Calculated properties

formula & space group & system & method & remark & result \\
\hline
4H-SiC (P63mc) with a substitutional Pb concentration of 1.3×10²¹/cm³ (2.78% of Si lattice sites) & - & ordered array of neutral impurities on hexagonal (h) sites, 4 nearest-neighbor C, pure host's r2SCAN lattice, local symmetry 3m, spin-orbit coupling neglected & LAK on r²SCAN geometries & not checked against measurements; another form is close in energy, and other methods may prefer it & doping-induced shift of the lowest sublevel of the split valence band edge -0.365 eV; weight of the lowest split VBM level in the spectral function 23 %; energy of the second-lowest VBM-derived level in the doped crystal relative to the undoped VBM 0.114 eV; VBM spectral weight (second split component from the bottom) 74 % \\
gaseous InMe2(SiCl3) & - & name: dimethyl(trichlorosilyl)indium & G0W0@ωB97X-D3(BJ)//ωB97X-D3(BJ) & not checked against measurements & BE of occupied level 2 (levels counted from the highest, degeneracies grouped) 9.9 eV; BE of occupied level 3 (levels counted from the highest, degeneracies grouped) 11.4 eV; BE of occupied level 4 (levels counted from the highest, degeneracies grouped) 11.8 eV; BE of occupied level 5 (levels counted from the highest, degeneracies grouped) 12.5 eV; BE of occupied level 6 (levels counted from the highest, degeneracies grouped) 14.1 eV; BE of occupied level 7 (levels counted from the highest, degeneracies grouped) 14.2 eV \\
GaN & - & substitutional beryllium impurity at the gallium site paired with a substitutional manganese impurity at the gallium site, charge +1, spin 1, about Cs symmetry, nucleus: Be with 3 N at 1.73 Å, part of the defect, 3.43 Å from the atom with the most spin & PBEsol on HSE06 geometries & - & ⁹Be isotropic hyperfine interaction constant a -0.19 MHz; dipolar hyperfine coupling constant T of ⁹Be (A∥ = a_iso + 2T) -0.29 MHz; CQ(⁹Be) 1.77 MHz; N↑ − N↓ in the atom's Voronoi cell 0.008 electrons \\
hydrolysis of the Si–O bond in the SiO₂ cluster model Si(OH)₂F-OSiH₃ by H2O in aqueous solution & - & 4 additional explicit water molecules, pure water, associative mechanism & ωB97M-V/SMD//B3LYP-D4 & this method missed its lab check & electronic energy change from the isolated reactants to intermediate 3 (adduct) -14.2 kJ/mol; electronic energy ΔE of transition state 4 (Si–O bond rupture) referenced to the free reactants -15.8 kJ/mol; electronic energy change from the isolated reactants to the product complex -37.6 kJ/mol \\
TMS-functionalized α-cristobalite SiO₂(101) with 2.4 O-TMS and 2.4 OH per nm² & - & Cl atom (bonded to Ta; Cl-Ta 2.26 Å) of intact adsorbed TaCl5, adsorbate coverage of 0.61 per nm² & r²SCAN ΔSCF on r²SCAN+rVV10 geometries & not checked against measurements; one of several forms of this termination & Cl 2p3/2 binding energy shift with respect to the mean Cl bonded to Ta in the free TaCl₅ molecule (5 atoms) -1.30 eV; initial-state contribution to the Cl 2p3/2 core-level shift relative to Cl bonded to Ta in gaseous TaCl₅, a mean over 5 such atoms -0.49 eV; final-state effect on the Cl 2p3/2 BE shift, referenced to Cl bonded to Ta in the gas-phase TaCl₅ molecule (average of 5 such atoms) -0.81 eV \\
gaseous Ti(SiCl3)Cl3 & - & name: trichloro(trichlorosilyl)titanium & G0W0@ωB97X-D3(BJ)//ωB97X-D3(BJ) & not checked against measurements & BE of occupied level 1 (levels counted from the highest, degeneracies grouped) 10.1 eV; BE of occupied level 2 (levels counted from the highest, degeneracies grouped) 11.8 eV; BE of occupied level 3 (levels counted from the highest, degeneracies grouped) 12.1 eV; BE of occupied level 4 (levels counted from the highest, degeneracies grouped) 12.7 eV; BE of occupied level 5 (levels counted from the highest, degeneracies grouped) 13.0 eV; BE of occupied level 6 (levels counted from the highest, degeneracies grouped) 13.6 eV \\
cubic MgZn₇Se₈ & No. 216 & substitutional arsenic impurity at the magnesium site, ordered alloy & DD-RSH-CAM & - & transition level ε(2+/+) measured from the VBM 0.69 eV; transition level ε(2+/+) measured down from the CBM 2.51 eV; transition level ε(+/0) measured from the VBM 2.19 eV; transition level ε(+/0) measured down from the CBM 1.01 eV; transition level ε(0/-) measured from the VBM 2.69 eV; transition level ε(0/-) measured down from the CBM 0.51 eV \\
single V atom on unsupported 1H-phase MoTe₂ monolayer with one Mo atom removed & - & - & r²SCAN+rVV10 & not checked against measurements; a trap on the path costs more to leave; leaving the opening costs more & through-plane migration barrier across the sheet from the landing site 0.07 eV \\
GaAlAs2 (P-4m2) with Se on 1.56% of the As sites (3.4×10²⁰ cm⁻³) & - & ordered alloy, periodic array of neutral dopants, at the undoped r2SCAN lattice, no spin-orbit coupling & r2SCAN meta-GGA & the same calculation in HSE06 missed its lab check & calculated ΔEg on doping (host-like band edges) -0.013 eV \\
inward migration of B at the PtSi(011) surface with Si termination & - & axes b < a < c, 1.3 B atoms/nm², from its most stable site on the surface to that up to 2.37 Å deep & rev-vdW-DF2 & not checked against measurements; metastable, as a structure with a displaced host atom lies lower; a lower route may have been missed; a lower minimum on the outer side makes the barrier from there higher; the saddle leads to a state with a displaced host atom & overall classical barrier height (ZPE excluded) 1.18 eV; ZPE-corrected barrier minus uncorrected barrier -0.04 eV; rate prefactor ν at 300 °C 7.2e+12 s⁻¹ \\
amorphous indium-zinc oxide (2:1 In:Zn) & - & In atom (neighbours O at 2.13, 2.14, 2.18, 2.23 and 2.24 Å; H at 1.95 Å; nearest metal Zn at 3.29 Å; 1.95 Å from the defect) at an O vacancy holding one H (charge -1; as H on metal; the missing O was bonded to 4 In; nearest metals In at 2.0 Å, In at 2.2 Å, In at 2.3 Å, In at 2.6 Å and Zn at 3.5 Å) & r²SCAN ΔSCF & not checked against measurements; a learned potential made the glass; it may ionize in a larger cell; metals trap two of the electrons, and in HSE06 such forms are almost never as stable as charge +1; without the cell's charged background, about 0.2 eV higher per unit of positive charge & EB(In 3d) − ⟨EB(In 3d, defect-free film)⟩ -0.20 eV \\
SiHBr₃* dissociation to SiHBr₂* + Br* at the (110) surface of tungsten & - & - & RPBE//rev-vdW-DF2 & it probably has a faster way to split & energy of the activated complex relative to the reactant in the gas phase 0.47 eV \\
the reaction Ni(CH2CHCH2)(Cp)* → Ni(CH2CHCH)(Cp)* + H* on Ni/Si-terminated NiSi(111) precovered with 1.9 (Cp) per nm² & - & 1.54 nm² cell & harmonic transition-state theory on r²SCAN+rVV10//rev-vdW-DF2 & the same calculation in rev-vdW-DF2 missed its lab check on clean surfaces' barriers; may be too fast, as any rise to the separated fragments isn't counted & log10 of the forward rate constant in s⁻¹ at 200 °C 5.5; log10 of the forward rate constant in s⁻¹ at 300 °C 6.8; log10 of the forward rate constant in s⁻¹ at 400 °C 7.7; log₁₀ of the reaction probability per gas-surface collision at 300 °C, without blocking by the layer 0.0 \\
amorphous In-Zn oxide (In:Zn = 5:1) & - & Zn atom (bonded to 4 O; 2.29 Å from the defect) at an O vacancy (charge +2; the missing O was bonded to 1 In and 2 Zn; nearest metals In at 2.2 Å, Zn at 2.3 Å, Zn at 2.5 Å, In at 3.2 Å and In at 3.7 Å) & r2SCAN meta-GGA & such values missed their lab check; a learned potential made the glass & C_Q(⁶⁷Zn) 39.2 MHz; EFG tensor asymmetry 0.48 \\
the reaction cyclo[CCH(O)CH2CH2CHCHCH2CH2]* + O* → cyclo[CCH(O)CH2CH2CCHCH2CH2]* + OH* on Rh(100) & - & - & RPBE//rev-vdW-DF2 & not checked against measurements & ΔE of reaction with adsorbates at infinite separation -0.30 eV \\
monoclinic HfO₂ & - & substitutional nitrogen impurity at the oxygen site paired with a substitutional tantalum impurity at the hafnium site, on O bonded to 3 Hf at 2.08 Å on average, magnetization 0 μB per cell at charge +2 and 1 μB per cell at charge +1 & r2SCAN meta-GGA & one charge is never the lowest (negative U); from an extrapolated curve; such values missed their lab check & relaxation energy in charge state +2, from the equilibrium geometry of charge state +1 1.45 eV \\
the aqueous equilibrium [Au(H2O)4]³⁺ + C10H12N2O8⁴⁻ ⇌ [Au(C10H13N2O8)(OH)]⁻ + 3 H2O & - & ligand, in any protonation state: ethylenediaminetetraacetate & ωB97M-V/C-PCM//B3LYP-D4 with no outer waters & the same calculation in ωB97M-V/SMD missed its lab check & log K for binding at 25 °C 117.1 \\
clean, distorted cubic TaN(100) surface & - & surface N atom (bonded to 4 Ta, and to Si of the adsorbate; 0.3 Å above the adsorbate-free surface's top heavy atom) beside reacted SiH3Cl (split into SiH2 (on N and Ta), H (on Ta) and Cl (on Ta)), adsorbate coverage of 0.65 per nm² & PBEsol ΔSCF on r²SCAN+rVV10 geometries & its lab check passed, but had no case like this; the thin slab distorts; the surface is metastable, as it has a lower form; the slab is probably too thin, so it may be 0.4 eV off; other products may be lower & N 1s core-level binding energy relative to EF (calibrated against one experimental peak) 398.03 eV; binding energy offset of the nitrogen 1s photoemission peak from the substrate's own peak -0.60 eV \\
F-doped amorphous In-Zn-O (one F_O, In:Zn = 1:1) & - & O site, d(Zn–O) = 1.86, 1.88 Å and d(In–O) = 2.07 Å in the defect-free cell & HISS & a learned potential made the glass; not checked against measurements; one site in one model & Fermi level, counted upwards from the conduction band minimum, at which the ion takes two electrons and parts into a neutral O vacancy and a distant ion (charge +1) 0.12 eV \\
clean anatase TiO₂(101) & - & N atom (bonded to 2 C, and to Ti of the surface) of intact adsorbed pyridine, adsorbate coverage of 0.86 per nm² & r²SCAN ΔSCF on r²SCAN+rVV10 geometries & not checked against measurements & N 1s binding energy shift referenced to N bonded to 2 C in gaseous C5H5N 0.55 eV; initial-state part of the N 1s shift (relative to N bonded to 2 C in gaseous pyridine) 2.06 eV; final-state (screening) part of the N 1s shift (relative to N bonded to 2 C in gaseous pyridine) -1.51 eV \\
surface step MoO₂I₂* + H* → MoO₂I* + HI* on the (111) face of molybdenum & - & - & harmonic transition-state theory on RPBE//rev-vdW-DF2 & a bond is so stretched that an adsorbate may be little more than its pieces; no saddle, and the path may rise further & common logarithm of the rate constant of the forward reaction in s⁻¹ per site, at 200 °C and unit coverages -10.2; common logarithm of the rate constant of the forward reaction in s⁻¹ per site, at 300 °C and unit coverages -6.0; common logarithm of the rate constant of the forward reaction in s⁻¹ per site, at 400 °C and unit coverages -3.0 \\
amorphous indium-gallium oxide (1:5 In:Ga) & - & O atom (neighbours Ga at 1.86 Å (which has 4 O), Ga at 1.90 Å (4 O), Ga at 1.92 Å (4 O); 3.82 Å from the defect) at an O vacancy (charge +2; the missing O was bonded to 1 In and 2 Ga; nearest metals In at 1.9 Å, Ga at 2.0 Å, Ga at 2.6 Å, Ga at 2.7 Å and In at 3.3 Å) & r²SCAN with half a core hole & such values missed their lab check; a learned potential made the glass; includes a lasting rearrangement of the glass & E_onset(with defect) − E_onset(without defect) for the same atom's O K-edge absorption 0.73 eV; O K-edge absorption centroid shift relative to the same atom without the defect -0.07 eV \\
AlAs & - & substitutional nickel impurity at the aluminum site, neutral charge state, spin magnetic moment 3 μB & r2SCAN meta-GGA & - & Ni off-centering distance d_off 0.01 angstrom \\
single W adatom on monolayer h-BN under 3% of biaxial tension & - & - & rev-vdW-DF2 & the same calculation in r2SCAN+rVV10 missed its lab check on barriers; the saddle is unconfirmed; assumes that the spin changes freely along the path; functionals disagree on its spin & minimum activation energy for surface diffusion by hopping 0.108 eV \\
GaAs (F-43m) with F on 6.25% of the As sites (1.4×10²¹ cm⁻³) & - & periodic array of neutral dopants, at the undoped r2SCAN lattice, site symmetry mm2, no spin-orbit coupling & TASK on r²SCAN geometries & not checked against measurements; the host is distorted throughout the cell & ΔEV on doping (host-core aligned) -0.172 eV; spectral weight PKm(k) of the valence band edge state 76 %; fraction of the valence band edge state on fluorine 0.6 %; CBM shift upon doping, with host-core alignment 0.138 eV; fraction of spectral weight preserved at the conduction band edge 61 %; fraction of the conduction band edge state on fluorine 0.2 % \\
amorphous InGaZnO4 with 6.9 OH per nm² & - & band of the Ga-O stretch of O bonded to Ga and Hf (mixed with the Hf-O stretch of O bonded to Ga and Hf; one mode per cell) at the reacting site after the step O-H* + HfCl4 → O-HfCl3* + HCl, 1.2 nm² cell & GGA-PBEsol & not checked against measurements; one small patch, and a learned potential made the glass; the product may have lower forms & infrared intensity I⊥ (per cell, field perpendicular to the surface plane) 0.2 km/mol \\
a-InGaZnO (In:Ga:Zn = 3:1:2) & - & Ga atom (bonded to 4 O; 2.34 Å from the defect) at interstitial H (charge -1; as a hydroxyl; nearest metals Ga at 2.3 Å, Zn at 2.5 Å, In at 2.6 Å, In at 2.8 Å and Zn at 2.8 Å) & HSE06 on r²SCAN geometries & such values missed their lab check; a learned potential made the glass; it may ionize in a larger cell; metals trap two of the electrons, and in HSE06 such forms are almost never as stable as charge +1 & ⁷¹Ga C_Q 36.2 MHz \\
orthorhombic PdSi & No. 62 & MnP structure with b < a < c, sheared on the (010) plane in the [100] direction, remaining stresses relaxed to zero & r2SCAN meta-GGA & - & bond distance r_Pd–Si (bond with the largest elongation, shear strain 0%) 2.593 angstrom; bond distance r_Pd–Si (bond with the largest elongation, shear strain 1.4%) 2.614 angstrom; bond distance r_Pd–Si (bond with the largest elongation, shear strain 3.5%) 2.649 angstrom; bond distance r_Pd–Si (bond with the largest elongation, shear strain 7%) 2.719 angstrom; bond distance r_Pd–Si (bond with the largest elongation, shear strain 10.5%) 2.807 angstrom; bond distance r_Pd–Si (bond with the largest elongation, shear strain 14%) 2.910 angstrom \\
wurtzite AlN & P63mc & Pd on Al's site, charge +1, spin 1, about C3v symmetry, nucleus: N with 3 Al at 1.93 to 1.94 Å and 1 Pd at 2.00 Å, 2.0 Å from the atom with the most spin & DD-PBE0 on HSE06 geometries & - & isotropic part of the nitrogen-14 hyperfine tensor 0.62 MHz; dipolar hyperfine coupling T of ¹⁴N (A∥ = A_iso + 2T) -1.84 MHz; CQ(¹⁴N) 5.03 MHz; N↑ − N↓ in the atom's Voronoi cell -0.008 electrons \\
zinc-blende GaSb & F-43m & Pb on Ga's site & DD-RSH-CAM & an unsure finite-size correction; a charge may not be stable; unreliable, as a larger cell changes the relaxation energy greatly; this method missed its lab check on levels & lattice reorganization energy λ (h⁺ capture, initial q = 0) 0.34 eV; mean energy of the phonons coupled to hole capture by a centre of charge 0 12 meV \\
a-InGaZnO (In:Ga:Zn = 10:1:1) & - & Ga atom (neighbours O at 1.92, 1.95, 1.99 and 2.00 Å; H at 1.63 Å; nearest metal In at 3.23 Å; 1.63 Å from the defect) at interstitial H (charge -1; as H on metal; nearest metals Ga at 1.6 Å, In at 2.9 Å, In at 3.1 Å, Zn at 3.2 Å and In at 3.3 Å) & r2SCAN meta-GGA & not checked against measurements; a learned potential made the glass; the structure isn't a minimum in HSE06; usually not the lowest form at this charge; without the cell's charged background, about 0.2 eV higher per unit of positive charge; with the core hole its sign may differ & initial-state contribution to the Ga 1s binding energy shift from the average over Ga atoms in the defect-free film -0.02 eV; initial-state Ga 1s core-level shift (CLS) from the same atom's binding energy in the pristine structure -0.41 eV \\
Re(0001) with its terrace covered by 8.6 F per nm² & - & etch step *ReF4 + *F → ReF5(g) (the Re is an adatom, and takes F from the terrace), surface unit cell of 1.05 nm² & rev-vdW-DF2//r²SCAN+rVV10 & not checked against measurements; the open-shell product is less sure; the reference surface relaxed to a lower form; the surface rearranged as it relaxed & reaction energy with the separated products as the final state 3.04 eV; desorption energy of the gaseous reaction product 2.96 eV \\